Computed values

Ir(hfac)(CO)2 adsorbed on Ir(211) precovered with 1.1 hfac per nm², 1.82 nm² cell, hfac: hexafluoroacetylacetonate by r²SCAN+rVV10//rev-vdW-DF2 (remark: the same calculation in rev-vdW-DF2 missed its lab check on clean surfaces; an adsorbed state may be short-lived) → ΔΔE_ads vs. clean surface (positive = weaker binding) 0.28 eV
Mo((CH3)3CN)2Cl2 adsorbed on Mo(110) precovered with 24.0 B per nm², 1.75 nm² cell by RPBE//rev-vdW-DF2 (remark: the same calculation in rev-vdW-DF2 missed its lab check on clean surfaces; an adsorbed state may be short-lived; it may split as it lands; the search may have missed a lower arrangement of the layer; the clean surface was searched harder than the layer) → ΔΔE_ads vs. clean surface (positive = weaker binding) 2.37 eV
H2O coadsorbed with EtCp on Rh(111) (EtCp preadsorbed at 1.9 nm⁻²), slab cell with a surface area of 1.57 nm² by RPBE//rev-vdW-DF2 (remark: the same calculation in rev-vdW-DF2 missed its lab check on clean surfaces; the clean surface's cell may differ in width; it binds differently on the clean surface) → ΔΔE_ads vs. clean surface (positive = weaker binding) -0.02 eV
H2O adsorbed on Ru(0001) precovered with 2.9 tmm per nm², 1.02 nm² cell, tmm: trimethylenemethane by optB88-vdW//rev-vdW-DF2 (remark: the same calculation in rev-vdW-DF2 missed its lab check on clean surfaces; it binds differently on the clean surface) → ΔΔE_ads vs. clean surface (positive = weaker binding) 0.38 eV